According to r²SCAN, Ge on La's site next to Ge on La's site in hexagonal La2O3 [P-3m1] (charge -2, on the O site with 4 La at 2.37 to 2.45 Å) has a Q_La (Bader, single atom at r = 3.3 Å from the defect centre) of 2.10 e, a Q_O (Bader, single atom at r = 3.3 Å from the defect centre) of -1.37 e, a Q_O (Bader, single atom at r = 3.5 Å from the defect centre) of -1.41 e, a mean Bader charge on 2 La atoms at 3.6 Å from the defect centre of 2.07 e, a mean Bader charge on 2 O atoms at 3.9 Å from the defect centre of -1.38 e and a Q_O (Bader, single atom at r = 4.4 Å from the defect centre) of -1.41 e.